{"compound": "InTlBr₃", "space_group": "R3", "system": "point defect Cd_In (site 2 of 2), substituted fraction x = 1/6", "method": "AM05", "remark": "doubtful: the moment doesn't fit the electron count, so bands are partly filled on this k-mesh", "total spin moment per cell [μB]": 0.555, "largest on-site spin moment [μB]": 0.142}
{"compound": "Pb2ZrTiO6", "space_group": "Pmm2", "system": "F substituting for O (next to 2 Ti), 8.33% F", "method": "LDA", "total spin moment per cell [μB]": 0.930, "largest on-site spin moment [μB]": 0.541}
{"compound": "IrSr₃O₆", "space_group": "R-3", "system": "point defect N_O (site 1 of 2), substituted fraction x = 1/24", "method": "r2SCAN", "remark": "not the ground state", "total spin moment per cell [μB]": 9, "largest on-site spin moment [μB]": 1.388}
{"compound": "rock-salt KCl", "space_group": "Fm-3m", "system": "point defect v_K×, periodic cell with 32 atoms", "method": "PBEsol", "total spin moment per cell [μB]": 0.992, "largest on-site spin moment [μB]": 0.085}
{"compound": "Bi3InSe6", "space_group": "P21/m", "system": "Cd substituting for Bi (site 1 of 3), 16.7% Cd", "method": "LDA", "remark": "doubtful", "total spin moment per cell [μB]": 0.228, "largest on-site spin moment [μB]": 0.071}
{"compound": "monoclinic As₂Se₃", "system": "point defect Sb_Se (site 2 of 3), substituted fraction x = 1/24", "method": "LDA", "total spin moment per cell [μB]": 1, "largest on-site spin moment [μB]": 0.659}
{"compound": "Al₃LuC₃", "space_group": "P6₃/mmc", "system": "point defect v_Al× (3-fold site), periodic cell with 56 atoms", "method": "PBEsol+SOC", "remark": "doubtful: the moment doesn't fit the electron count, so bands are partly filled on this k-mesh", "total spin moment per cell [μB]": 1.868, "largest on-site spin moment [μB]": 0.261, "magnitude of the largest atomic orbital magnetic moment [μB]": 0.000}
{"compound": "SrLaAgSTe2", "space_group": "Cmcm", "system": "Bi substituting for Te, 1 in 12", "method": "rVV10", "remark": "doubtful", "total spin moment per cell [μB]": 0.254, "largest on-site spin moment [μB]": 0.080}